Simulation summary

Within r2SCAN, TaNiIr2 (I-4m2) is found to have a density of 18.36 g/cm^3, a mean NN distance of 2.676 Å, an a-axis length of 3.784 Å, a length of lattice vector c of 7.881 Å and an avg. NN distance at the Ni site (12 neighbors) of 2.713 Å. Within BEEF-vdW, K5PS (P4/mmm, no. 123) is found to have a CBM effective mass of 0.19 m_0. Cs2TiIBr4Cl (I4mm, no. 107) was studied in LDA, where its ΔHf equals -1.8 eV atom⁻¹. InAl2P3 (Imm2, no. 44) (at p = 3 GPa) was studied in GFN1-xTB (tight binding), where its volume per atom equals 22 Å³/atom. CoCu4 (C2/m, no. 12) was studied in EAM (force field), where its volume per atom equals 12 Å³/atom. B2 ScRh was studied in PBEsol, where its Hill-averaged shear modulus GH equals 61.78 GPa, its Young's modulus (Voigt–Reuss–Hill average) equals 163.5 GPa, its C11 equals 238.5 GPa, its C12 equals 112.0 GPa, its C44 equals 60.82 GPa and its VRH Poisson's ratio equals 0.323. Sc6AgAuIn4 (I4/mmm, no. 139) was studied in r2SCAN, where its volume per atom equals 21 Å³/atom. Within r2SCAN, Sr3GeO (Imma, no. 74) is found to have a reciprocal of the direction-averaged inverse hole effective mass of 0.130 m_0 and a largest normal-mode wavenumber at the simulation cell's Brillouin-zone center of 348.6 1/cm.